First-principles data

Calculations on monoclinic ZrVS3Se in Pm with rVV10 yield a shortest V–neighbor distance in the first coordination shell of 2.422 Å and a maximum first-shell bond length around vanadium of 2.520 Å.

Calculations on monoclinic Ti3VB4 in Cm with r2SCAN yield a shortest V–neighbor distance in the first coordination shell of 2.306 Å and a maximum first-shell bond length around vanadium of 2.509 Å.

Calculations on Mo2WVSe5Te3 in Pm with r2SCAN+D3(BJ) yield a shortest V–neighbor distance in the first coordination shell of 2.476 Å and a maximum first-shell bond length around vanadium of 2.680 Å.

With r2SCAN, we obtain for monoclinic VWGe4 in C2/m a shortest V–neighbor distance in the first coordination shell of 2.656 Å and a maximum first-shell bond length around vanadium of 2.769 Å.

With r2SCAN, we obtain for V2Re7 in P-3m1 (-2.4% biaxial strain in the (0001) plane) (remark: doubtful) a shortest V–neighbor distance in the first coordination shell of 2.584 Å.

Calculations on monoclinic Mo3VS2Se6 in Pm with r2SCAN+D3(BJ) yield a shortest V–neighbor distance in the first coordination shell of 2.464 Å and a maximum first-shell bond length around vanadium of 2.470 Å.

With r2SCAN, we obtain for monoclinic TiV3O8 in Pm a shortest V–neighbor distance in the first coordination shell of 1.681 Å and a maximum first-shell bond length around vanadium of 1.938 Å.